r2SCAN predicts that Al4Au2Ba [Pnma, orthorhombic] has a states at the Fermi level of 0.30 per eV per atom. r2SCAN gives Ta5Ga2As [Fmmm] a states at the Fermi level of 0.57 per eV per atom. r²SCAN+rVV10 predicts that Bi5Sc6Sb [C2/m, monoclinic] has a states at the Fermi level of 0.15 per eV per atom. r2SCAN predicts that Pd4LaBa [F-43m, cubic] has a states at the Fermi level of 0.63 per eV per atom. r2SCAN predicts that Al3Ga4Sr [P4/mmm, tetragonal] has a states at the Fermi level of 0.27 per eV per atom. r2SCAN predicts that Ba3PtGe3 [C2/m] has a states at the Fermi level of 0.35 per eV per atom. r2SCAN gives Au2SiSb [R-3m, rhombohedral] a states at the Fermi level of 0.37 per eV per atom. r2SCAN gives La2ScRh4P3 [P-4m2] a states at the Fermi level of 0.60 per eV per atom. r2SCAN predicts that GaAgScLa [F-43m, cubic] has a states at the Fermi level of 0.75 per eV per atom. r2SCAN predicts that SnTaRh2 [I4/mmm, tetragonal] has a states at the Fermi level of 0.66 per eV per atom. r2SCAN gives GaCo2Ge2 [P-3m1, trigonal] a states at the Fermi level of 0.30 per eV per atom. r2SCAN predicts that NiLa2Ge3 [P6/mmm, hexagonal] has a states at the Fermi level of 0.41 per eV per atom. r2SCAN predicts that Rh3LaGe2 [Imma, orthorhombic] has a states at the Fermi level of 0.16 per eV per atom. r2SCAN predicts that IrNi6V [Amm2, orthorhombic] has a states at the Fermi level of 0.94 per eV per atom. r2SCAN gives BaCaRh4 [F-43m] a states at the Fermi level of 0.81 per eV per atom. r2SCAN gives CaRh2P2 [P-3m1] a states at the Fermi level of 0.53 per eV per atom. r2SCAN predicts that Pd8AuSn6 [R-3] has a states at the Fermi level of 0.37 per eV per atom. r2SCAN gives AuCa4N2 [Cmcm, orthorhombic] a states at the Fermi level of 0.25 per eV per atom. r2SCAN gives Pd3EuB [Pm-3m, cubic] a states at the Fermi level of 1.06 per eV per atom. r²SCAN+U gives Pu2LiCs3Br9 [P-3m1, trigonal] a states at the Fermi level of 0.44 per eV per atom. r2SCAN predicts that Ba2Pd4As3P [P-4m2] has a states at the Fermi level of 0.56 per eV per atom. r²SCAN+rVV10 gives Y6CaTe8 [Fm-3m, cubic] a states at the Fermi level of 0.32 per eV per atom. r2SCAN gives La2RhGa3 [Fmmm] a states at the Fermi level of 0.67 per eV per atom. r2SCAN gives Ir4HfSc3 [I4/mmm, tetragonal] a states at the Fermi level of 0.50 per eV per atom. r2SCAN predicts that PtPdBaGe2 [I-4m2, tetragonal] has a states at the Fermi level of 0.53 per eV per atom. r2SCAN gives ScNi2In [Pmma] a states at the Fermi level of 0.76 per eV per atom. r2SCAN gives CuCa4 [C2/m, monoclinic] a states at the Fermi level of 0.81 per eV per atom. r2SCAN predicts that HfZr2NiRu2Al3 [Amm2] has a states at the Fermi level of 0.60 per eV per atom. r2SCAN gives WSc6Te2 [P-62m, hexagonal] a states at the Fermi level of 0.83 per eV per atom. r2SCAN gives Pd3SrGe2 [Imma, orthorhombic] a states at the Fermi level of 0.41 per eV per atom. r2SCAN predicts that Au3Ca4Si [Pmm2, orthorhombic] has a states at the Fermi level of 0.53 per eV per atom. r2SCAN predicts that Al3Ba [Pmma, orthorhombic] has a states at the Fermi level of 0.29 per eV per atom.